Simulation summary

Calculations on an ordered monolayer of the carboxylic acid C7H5F9O2 (R-COOH → RCOO* + ½ H2, R = 1H,1H,2H,2H-perfluorohexyl) on clean NiAl(110) with optB88-vdW on rev-vdW-DF2 geometries (remark: this kind of calculation missed its lab check) yield an energetically most favorable coverage on a per-molecule basis (out of 2.47, 2.89 and 3.46) of 2.89 molecules/nm².
With rev-vdW-DF2, we obtain for an ordered monolayer of the carboxylic acid C19H38O2 (R-COOH → RCOO* + ½ H2, R = octadecyl) on clean Ta(110) (remark: this kind of calculation missed its lab check; at one density or more, a carboxylate has bent over, and binds through its carbon too) an energetically most favorable coverage on a per-molecule basis (out of 3.72, 4.35 and 5.21) of 3.72 molecules/nm².
With rev-vdW-DF2, we obtain for an ordered monolayer of the silanetriol C12H28O3Si (O-H* + R-Si(OH)3 → O-Si(OH)2R* + H2O, R = dodecyl) on hydroxyl-covered m-ZrO2(-111) bearing 4.5 bridging OH/nm² (remark: this kind of calculation missed its lab check; the silanes aren't cross-linked; at one density or more, includes a rearrangement of the surface; at one density or more, protons moved, so the layer isn't quite the equation's product) a more stable of the coverages 2.25 and 4.51 by energy per molecule of 2.25 molecules/nm².
Calculations on an ordered monolayer of the phosphonic acid C4H11O3P (R-PO(OH)2 → RPO3H* + H*, R = butyl, H* on a surface anion) on bare GaN(10-10) with r2SCAN+rVV10 on rev-vdW-DF2 geometries (remark: this kind of calculation missed its lab check; at one density or more, protons moved, so the layer isn't quite the equation's product) yield an energetically most favorable coverage on a per-molecule basis (out of 2.43, 3.04 and 4.06) of 3.04 molecules/nm².
Calculations on an ordered monolayer of the silanetriol C6H3F5O3Si (O-H* + R-Si(OH)3 → O-Si(OH)2R* + H2O, R = pentafluorophenyl) on hydroxylated α-Al2O3(0001) (15.3 bridging OH/nm²) with BEEF-vdW on rev-vdW-DF2 geometries (remark: this kind of calculation missed its lab check; the silanes aren't cross-linked) yield a more stable of the coverages 2.56 and 3.41 by energy per molecule of 2.56 molecules/nm².
With BEEF-vdW on rev-vdW-DF2 geometries, we obtain for an ordered monolayer of the amine C12H27N (R-NH2 → RNH2*, R = dodecyl) on bare wurtzite ZnO(10-10) (remark: this kind of calculation missed its lab check) an energetically most favorable coverage on a per-molecule basis (out of 2.98, 3.98 and 4.47) of 2.98 molecules/nm².
Calculations on an ordered monolayer of the amine C4H11N (R-NH2 → RNH2*, R = butyl) on clean ZrN(100) with optB88-vdW on rev-vdW-DF2 geometries (remark: this kind of calculation missed its lab check) yield an energetically most favorable coverage on a per-molecule basis (out of 3.18, 3.82 and 4.77) of 3.18 molecules/nm².